First-principles data

Cu<sub>2</sub>MnSiS<sub>3</sub>Se (Cm), pressure: 5 GPa by optPBE-vdW -> largest spin moment on one atom 4.103 μB
Mn<sub>2</sub>Fe<sub>9</sub>Co (P-6m2), under uniaxial strain of -3% in the [0001] direction by PBEsol (remark: doubtful) -> largest spin moment on one atom 0.000 μB, energy relative to the unstrained cell 17.46 meV/atom, uniaxial stress, positive in tension -18.91 GPa
CoWO3F2 (Cmcm) by r2SCAN -> largest spin moment on one atom 2.750 μB
monoclinic perovskite BiMnO<sub>3</sub> (C2/c), spins antiparallel between neighbouring (100) planes by PBEsol -> largest spin moment on one atom 4.165 μB, energy relative to the ferromagnetic start 104.8 meV per Mn atom [expt.: BiMnO3 (monoclinic perovskite, C2): ordered moment = 3.2 μB (for Mn, 20 K, neutron powder diffraction)]
Cs2RuCl5Br (I4mm) by HSE06 (remark: doubtful: the run may have ended in a false, metastable or unconverged electronic or spin state) -> largest spin moment on one atom 1.569 μB
CrTlOCl<sub>4</sub> (C2), at the lattice parameters of MoTlOCl<sub>4</sub> by rev-vdW-DF2 -> largest spin moment on one atom 1.014 μB
FeO<sub>2</sub>Br (C2/m), at the lattice parameters of FeO<sub>2</sub>I by optPBE-vdW -> largest spin moment on one atom 3.704 μB
CaMn<sub>2</sub>O<sub>5</sub> (Pmmn), at the lattice parameters of CaV<sub>2</sub>O<sub>5</sub> by HSE06 -> largest spin moment on one atom 2.845 μB